Computed values

CH3CNCH3 on η2-CuAl(001) with mixed Al/Cu termination (cell axes ordered b < c < a) by r2SCAN+rVV10//rev-vdW-DF2 (remark: the same calculation in rev-vdW-DF2 missed its lab check) → formation energy (against CH4(g), NH3(g) and H2(g)) 2.41 eV
Al(CH3)3Br on Al-terminated Al3Ta(110) with 8.6 C atoms per nm² preadsorbed, 1.4 nm² surface supercell by RPBE//rev-vdW-DF2 (remark: the same calculation in rev-vdW-DF2 missed its lab check on clean surfaces; the surface itself rearranges; the layer rearranges into a lower form than its reference; may include a further rebuilding of the surface) → formation energy (against Al(s), HBr(g), CH4(g) and H2(g)) -0.29 eV, change in adsorption energy from the clean surface (positive if weaker) -0.89 eV
AlH2(N(CH3)3) adsorbed on Al-terminated Ni2Al3(10-11) by r2SCAN+rVV10//rev-vdW-DF2 (remark: the same calculation in rev-vdW-DF2 missed its lab check) → formation energy (against Al(s), CH4(g), NH3(g) and H2(g)) 1.17 eV
CHCCH(CH)O on the (100) surface of rhodium by r2SCAN+rVV10//rev-vdW-DF2 (remark: the same calculation in rev-vdW-DF2 missed its lab check) → formation energy (against CH4(g), H2O(g) and H2(g)) 4.74 eV
Me-amd adsorbed on Ru(10-15) precovered with 11.8 O per nm², 1.35 nm² cell, Me-amd: N,N'-dimethylacetamidinate by r2SCAN+rVV10//rev-vdW-DF2 (remark: the same calculation in rev-vdW-DF2 missed its lab check on clean surfaces; the search may have missed a lower arrangement of the layer) → formation energy (against CH4(g), NH3(g) and H2(g)) 2.88 eV, change in adsorption energy from the clean surface (positive if weaker) 0.65 eV
Al[CH3CH(CH2)CH3]2 adsorbate on the Al-terminated NiAl(100) slab by optB88-vdW//rev-vdW-DF2 (remark: the same calculation in rev-vdW-DF2 missed its lab check; some starts fell apart, so it may be short-lived) → formation energy (against Al(s), CH4(g) and H2(g)) 3.33 eV
nitrogen on the oxygen site near the interface of a-Al2O3 on a-In3GaZn2O8, 5.3 Å into the amorphous Al2O3 from interface 1, at a site bonded to 4 Al, Fermi level at the VBM of amorphous In3GaZn2O8, against N2 molecules and O2 molecules by HISS (remark: one site in one model; not checked against measurements) → formation energy (charge +1) 3.36 eV, formation energy (charge 0) 5.27 eV, formation energy (charge -1) 7.87 eV
near-interface Ga vacancy, SiO2 on the polar faces of GaN, 1.2 Å into the GaN from interface 2, the N face, (000-1), of GaN against SiO2, at a site bonded to 4 N, Fermi level at the VBM of GaN, against α-Ga by r²SCAN (remark: one site in one model; the defect moves or rebonds away from this site; not converged with the cell's size; an unsure charge correction; not checked against measurements) → formation energy (charge -3) 10.16 eV